Calculated properties

Formula	Case	Functional	Remark	Result
a Si dangling bond (backed by two Si and one O) near the interface of HfSiO4 on Si(001)	0.7 Å into the Si from interface 1, the upper (001) face of Si against HfSiO4, total charge 0, reaction: Si-H + HCl → Si-Cl + H2	hybrid DFT (HSE06)	one path at one site in one model; not checked against measurements	forward barrier height 0.72 eV
Si₂Ge-back-bonded Ge dangling bond near the interface of SiO₂ with strain-free Si₀.₅Ge₀.₅(001)	0.5 Å into the Si0.5Ge0.5 from interface 2, total charge +1, reaction: Ge-H + H on an anion → bare Ge + H2	hybrid DFT (HSE06)	one path at one site in one model; this method missed its lab check	forward barrier height 0.64 eV; reverse energy barrier 0.32 eV; reaction energy 0.33 eV
Si DB with three O nearest neighbours near the Si(001)/SiO₂ interface (model #2)	2.6 Å into the amorphous SiO2 from interface 1, total charge 0, reaction: Si-F + H2O → Si-OH + HF	r2SCAN+rVV10	one path at one site in one model; not checked against measurements	forward barrier height 1.52 eV; reverse energy barrier 0.82 eV; reaction energy 0.70 eV
an O vacancy near the interface of SiO2 on the polar faces of Al0.25Ga0.75N	1.4 Å into the amorphous SiO2 from interface 1, the metal face, (0001), of Al0.25Ga0.75N against SiO2, total charge +1, reaction: H in the O vacancy → the vacancy + H on a nearby anion	HISS	one path at one site in one model; not checked against measurements	forward barrier height 3.31 eV
2Si+1Ga-backed N dangling-bond trap near Si₃N₄ on polar-face Al₀.₂₅Ga₀.₇₅N	1.5 Å into the amorphous Si3N4 from interface 1, the metal face, (0001), of Al0.25Ga0.75N against Si3N4, total charge 0, reaction: N-H + H′2 → N-H′ + HH′	r2SCAN+rVV10	one path at one site in one model; not checked against measurements	forward barrier height 1.48 eV; reverse energy barrier 1.48 eV; reaction energy 0.00 eV
O vacancy near the SiO₂/Si₀.₇₅Ge₀.₂₅(110) interface, with Si₀.₇₅Ge₀.₂₅ strained to Si	0.1 Å into the Si0.75Ge0.25 from interface 1, total charge 0, reaction: Si-Si + H2O → Si-OH + H-Si	DFT (r2SCAN)	one path at one site in one model; an end point may not be fully relaxed; not checked against measurements	forward barrier height 1.53 eV; reverse energy barrier 2.04 eV; reaction energy -0.51 eV